Simulation summary

cinnabar (HgS) (P3221), O on S's site, in the growth that favours it most / r²SCAN+rVV10 with HSE06 band edges / defect formation energy at the valence band maximum (q = +2) 0.48 eV / defect formation energy at the valence band maximum (q = +1) 1.75 eV / defect formation energy at the valence band maximum (q = 0) 1.18 eV / defect formation energy at the valence band maximum (q = -1) 3.52 eV / defect formation energy at the valence band maximum (q = -2) 5.49 eV
La₂Si₂O₇ (C2/m), Mg_{La} / DD-RSH-CAM (remark: further charges may be stable) / charge-state transition level (0/−) referenced to the VBM 2.54 eV / charge-state transition level (0/−) under the CBM 5.60 eV
GaInAg₂Se₄ (I4̄), Si_{Ga} / r²SCAN+rVV10 with HSE06 band edges / charge-state transition level (+/0) referenced to the VBM 1.17 eV / charge-state transition level (+/0) under the CBM 0.01 eV
Ti₃Pb₂O₈ (C2/m), Hᵢ, in the growth that favours it most / r²SCAN+rVV10 with HSE06 band edges / defect formation enthalpy with the Fermi energy at midgap 0.60 eV
ZnNi₄Zr(1 1 1) (F4̄3m), top layer a half layer of Zn, then Ni and, on the other side, top layer a half layer of Zn, then 3 Ni / r²SCAN / mean surface energy γ 2.22 J/m^2 / mean direction-averaged surface stress (tensile positive) 1.7 N/m
C₁₀H₁₂MnN₂O₆(1 0 0) (C2/c), top layer a half layer of H, then H / r²SCAN+rVV10 / isotropic surface stress f (tensile positive) 0.1 N/m
RuLiF₆(0001) (R3̄), top layer a half layer of Li, then 3 F / r²SCAN / local magnetic moment of the topmost Ru atoms 1.55 μB
AgCsO(1 0 1) (I4/mmm), top layer a half layer of Cs, then O, from the bulk band edges / r²SCAN+rVV10 / electron affinity χ 1.0 eV
KLiBeF4 (P63), (10-10) surface, ending in LiBeF2 over F, from the bulk band edges / r²SCAN / electron affinity χ 1.2 eV
BaNbF7 (P21/m), (001) surface, ending in F over F, from the bulk band edges / HSE / VBM depth below vacuum 11.0 eV
Pd₀.₅Ni₀.₅Si (Pnma), random alloy / r²SCAN / average volume per atom 13 Å^3/atom
rhombohedral AlF₃, V_{Al}, in the growth that favours it most / r²SCAN with HSE06 band edges / defect formation enthalpy with the Fermi energy at midgap 2.47 eV
β-Ga₂O₃, migration of the Mn interstitial, q=+3, unpaired electrons: 4 / RPA+ on r²SCAN's orbitals (remark: this method missed its lab check) / activation energy for migration along [0 1 0] 0.60 eV
baddeleyite-type HfO₂, C_{O} / HSE (remark: the host may rearrange around C_O(+6); C_O(+6) may not be converged) / charge-state transition level (6+/4+) referenced to the VBM 2.06 eV / charge-state transition level (6+/4+) under the CBM 3.62 eV
Re₂ScO₆(1 0 0) (P2₁/c), top layer a half layer of O, then Sc / r²SCAN / work function φ 3.6 eV
SnGdO (P4/nmm) / r²SCAN / DOS at E_F with SOC 0.20 per eV per atom